Simulation summary

Within r²SCAN+rVV10, Be-doped polar orthorhombic Hf0.5Zr0.5O2 (Pca2₁) with Be on 6.25% of cation sites and charge-compensating vacancies on 3.12% of O sites (cell and ions relaxed to zero stress, single Hf15Zr15Be2O62 SQS cell) is found to have a mean static relative permittivity at constant strain of 23.3, a static dielectric constant for E ∥ a (long axis), clamped cell of 19.5, a clamped static relative permittivity along b of 23.9 and an εcc(0) at fixed strain, c being the polar axis of 26.6. the process ScF2(g) + e⁻ → ScF(g) + F⁺(g) + 2e⁻ was studied in ωB97M-V//ωB97X-D3(BJ) (remark: not checked against measurements; spin-contaminated), where its thermodynamic threshold energy at 0 K equals 23.80 eV. An O atom (bonded to 3 Al at 1.77 to 1.94 Å; 2.7 Å into the amorphous Al2O3 from the interface) in a stack of Al2O3/Si(001) was studied in HSE06 (remark: one small model of the interface), where its ground-state intrinsic atomic orbital (IAO) charge on the oxygen atom equals -0.90 e. Oxygen-site selenium in α-aluminum(III) oxide (space group R-3c) (total magnetization (μB): 1 for q = +1, 0 for q = 0) was studied in DD-r²SCAN (remark: one charge is never the lowest (negative U)), where its (+1/0) charge transition level above the VBM equals 3.32 eV and its (+1/0) charge transition level below the CBM equals 6.83 eV. Within optB88-vdW//rev-vdW-DF2, the reaction ScBr* → Sc* + Br* on Al/Sc-terminated Al3Sc(111) precovered with 12.1 N per nm² (A = 1.16 nm²) (remark: this method puts whole depositions too far uphill; the surface itself rearranges; the layer rearranges into a higher form than its reference, and a lower one may exist; the layer rearranges into a lower form than its reference; an adsorbed state may be short-lived; the layer has a lower arrangement that the search missed; may include a further rebuilding of the surface) is found to have a reaction energy at infinite separation of the adsorbed species of 0.32 eV. Within r²SCAN-D4//ωB97X-D3(BJ), the gas-phase dissociative ionization e⁻ + Zr(NEtMe)4 → Zr(NEtMe)3 + NEtMe⁺ (rearranged) + 2 e⁻ (remark: not checked against measurements) is found to have a thermodynamic threshold energy at 0 K of 8.90 eV. Within r²SCAN+rVV10, H2O adsorbate on TiN(111) with a mixed O/O-H termination (2:1) that completely fills the next-layer N sites (non-dissociative adsorption, θ = 1.08 nm⁻²) (remark: an idealized termination) is found to have an adsorbate net charge from Bader analysis of 0.02 e and a Φ(with adsorbate) − Φ(without adsorbate) of 0.49 eV. Within r²SCAN+rVV10, a bilayer of α-In2Se3 (fourfold side down) on α-In2Se3 (fourfold side up) sliding from AcBbA BcCaB to AcBbA CaAbC stacking (sites lettered from the bottom, anions in capitals) (remark: this method missed its lab check; a layer's own planes slip at some shifts, so it may keep its form only by symmetry) is found to have a width of a shear stacking boundary according to the Frenkel-Kontorova model of 3.68 nm.